tetragonal SrAgAsS₄ (space group I4̄, #82)
functional: hybrid DFT (HSE06)
atomic volume: 30 Å³/atom